Computed values

compound & symmetry & system & theory & remark & result \\
\hline
amorphous silicon nitride with 20 at.% incorporated H (SiN:H, simulated as Si₄₄N₆₂H₂₆) & - & reaction Si-N + H2 → Si-H + H-N of one molecule with one Si-N bond, one scissile bond of 1.78 Å chosen for a low-energy product, 4 N around the attacked Si, 3 Si around the leaving N at 124° and 124° to the scissile bond & rev-vdW-DF2 on r2SCAN+rVV10 geometries & not checked against measurements; the glass is a bond-switching model & pre-reaction complex (PRC) formation energy from the free gas molecule and the empty glass host 0.09 eV \\
gas-phase reaction MoO2Br2 + HOSiH2OSiH2OH → MoO2(OSiH2OSiH2OH)Br + HBr & - & second reactant: a molecular model of a pair of neighbouring silanols; surface modeled: silica & ωB97X-D3(BJ) & the new group bends back onto the metal, which a surface may not allow & length of the newly formed Mo–O bond in the first product 1.87 Å; Mayer bond order between the newly bonded Mo and O atoms in the first product 0.84; q_Hirshfeld(Mo) in product 1 0.92 e \\
parallel bilayer of SnSe2 on GaSe midway between AbbA BcA and AbbA CaB stacking & - & stacking listed bottom to top, anions in uppercase, layers strained to a common in-plane lattice constant & rev-vdW-DF2 & not checked against measurements & electrostatic potential step Δφ across the slab (vacuum above minus below) -76.7 mV \\
amorphous InGaZnO4 (cooled at 270 K/ps) & - & O atom (neighbours Ga at 1.89 Å (which has 4 O), Zn at 1.95 Å (3 O), Zn at 2.08 Å (4 O), In at 2.20 Å (6 O); 2.5 Å from the defect) at interstitial H (charge 0; as H on metal; nearest metals Zn at 1.7 Å, Zn at 1.9 Å, In at 2.7 Å, Ga at 2.9 Å and Ga at 3.1 Å) & HSE06 on r2SCAN geometries & a learned potential made the glass; the structure isn't a minimum in HSE06; this form is never the stable one in HSE06 & ¹⁷O Fermi contact term -12.5 MHz; oxygen-17 principal hyperfine parameter A of smallest magnitude -0.1 MHz; oxygen-17 principal hyperfine parameter A of intermediate magnitude -0.2 MHz; ¹⁷O hyperfine principal value (largest in magnitude) -37.2 MHz \\
Si₂₇C₁₈O₄₅H₅₄ model of porous organosilicate glass (SiCOH) with two methyls for every three silicon atoms & - & reaction Si-O + HF → Si-F + H-O of one molecule with one Si-O bond, for one representative 1.62 Å Si–O bond, attacked Si coordinated by 3 O and 1 C, leaving O by 2 Si, Si–O–Si angle 141° & r2SCAN on r2SCAN+rVV10 geometries & the same calculation in r2SCAN+rVV10 missed its lab check on reaction energies; the glass is a bond-switching model & ΔE_rxn (vs. free molecule + empty glass, negative = favourable) -0.09 eV \\
regular O atom near the interface of amorphous Al2O3 on β-Ga2O3(-201) & - & 3.4 Å into the amorphous Al2O3 from interface 2, total charge +1, reaction: O-H → H on another O, sought towards the channel's middle & r2SCAN + harmonic transition-state theory & one path at one site in one model; only H's modes are counted; no tunnelling; not checked against measurements & ratio of forward rate constants for H and D, k_f(H)/k_f(D), at 125 °C 3.8; ratio of forward rate constants for H and D, k_f(H)/k_f(D), at 400 °C 2.4 \\
monoclinic HfO2(010) between Mo(110) electrodes & - & Mo atom (bonded to 10 Mo at 2.59 to 3.26 Å and 2 Hf at 2.96 to 3.55 Å; in the electrode's outer plane) in a stack & PBEsol ΔSCF on r2SCAN geometries & atoms' shifts narrowly missed their lab check; one small model of the interface & Mo 3d5/2 XPS peak position in binding energy (E_F = 0, calibrated to one measured peak) 227.85 eV; shift in Mo 3d binding energy from its average over the electrode's interior molybdenum atoms -0.34 eV; initial-state component of the molybdenum 3d chemical shift from the mean peak position inside the electrode -0.27 eV; final-state relaxation contribution to the Mo 3d binding-energy shift with respect to the average line inside the electrode -0.07 eV \\
adsorbate-free Ru(0001) & - & O atom (in Cl3OW; bonded to W, and to Ru of the surface) of reacted WOCl4 (split into Cl3OW (on Ru) and Cl (on Ru)), areal coverage of 0.99 per square nanometer & PBEsol ΔSCF on r2SCAN+rVV10 geometries & not checked against measurements; other products may be lower & O 1s binding energy shift relative to O bonded to W in gas-phase WOCl₄ (work function of the adsorbate-free surface added) -3.20 eV \\
adsorbed niobium cluster of 2 atoms on single-layer MoS₂ & - & not reacted with the substrate & HSE06+D3(BJ)//r2SCAN+rVV10 & the same calculation in r2SCAN+rVV10 missed its lab check; the heaped form may be barely stable, or a saddle & energy of the heaped or upright form less the flat-lying form 2.02 eV \\
TaN (tantalum nitride) & Fm-3m & randomly placed Si atoms on Ta sites, defect-to-lattice-site ratio 12.0:100, corresponding to 24% of the tantalum positions & r2SCAN on PBEsol geometries & the perfect host distorts too; many defects may have changed form on relaxing & density of states at the Fermi level 0.24 states/(eV atom) \\
reaction Ir(EtCp)(cod)* → Ir(EtCp)* + cod* on Ir(211) & - & cod: 1,5-cyclooctadiene & rev-vdW-DF2 & this method missed its lab check; the barrier may be far too high, as the path may not begin at the reactant's lowest pose; the saddle is mainly another motion than the bond's breaking & activation energy (E_a) relative to the adsorbed reactant state 3.78 eV; transition-state energy referenced to the vapour-phase reactant -0.57 eV \\
V_O + F near the interface of a-Al₂O₃ on a-InGaZn₄O₇ & - & 6.4 Å into the a-InGaZn₄O₇ from interface 1 & HSE06 hybrid DFT & one site in one model; a lower structure may be missing; not checked against measurements & E_b(F) referenced to F interstitial 7.0 Å inside a-InGaZn₄O₇, bound > 0, E_F = E_V of a-InGaZn₄O₇ -1.15 eV; fluorine binding energy with respect to interstitial F 7.0 Å into amorphous InGaZn₄O₇ (positive = bound), Fermi level in the middle of the amorphous InGaZn₄O₇ band gap 1.32 eV \\
ligand-exchange pathway from CuCl + Si₂H₆ to CuH + SiH₃SiH₂Cl in the gas phase & - & - & PBE0-D3(BJ)//ωB97X-D3(BJ) & not checked against measurements; the saddle lies below the separated products & enthalpic barrier at 298 K from infinitely separated reactants along the singlet reaction path -1.8 kJ mol⁻¹ \\
Heusler Ni₂ZrAl & - & - & DFT (PBEsol) & not checked against measurements; the lattice has imaginary phonons at 295 K in one or more functionals & ρλ at constant λ 9.36 ×10⁻¹⁶ Ω m² \\
SnS-type phase of monolayer SnS & - & at +2% strain along the zigzag axis with the other axis held, in a form with the polar displacement turned along the zigzag axis, on the polar form's lattice & r2SCAN+rVV10 & not checked against measurements & energy relative to the polar phase 101.87 meV per 4-atom cell \\
gas-phase dissociation TaCl4(dmp)⁺ → TaCl3(dmp)⁺ + Cl & - & dmp: 3-dimethylaminopropyl & ωB97M-V//ωB97X-D3(BJ) & not checked against measurements; the ion is at best metastable & energy change on dissociation at 0 K 1.63 eV \\